- Zn6Cu5Rh (space group Cmmm): DFT-r2SCAN mean net atomic charge of Rh from Bader analysis -0.66 e, mean net atomic charge of Cu from Bader analysis -0.12 e, mean net atomic charge of Zn from Bader analysis 0.21 e
- C13H8ClCuN5O (space group P2_1/m): r²SCAN+rVV10 mean net atomic charge of Cu from Bader analysis 1.06 e, mean net atomic charge of C from Bader analysis 0.49 e, mean net atomic charge of O from Bader analysis -1.24 e, mean net atomic charge of N from Bader analysis -1.29 e, mean net atomic charge of H from Bader analysis 0.12 e, mean net atomic charge of Cl from Bader analysis -0.65 e
- NiCaGe3 (space group I4mm): DFT-r2SCAN mean net atomic charge of Ca from Bader analysis 1.41 e, mean net atomic charge of Ni from Bader analysis -0.47 e, mean net atomic charge of Ge from Bader analysis -0.31 e
- Zn8Ba3 (space group Immm): DFT-r2SCAN mean net atomic charge of Ba from Bader analysis 1.18 e, mean net atomic charge of Zn from Bader analysis -0.44 e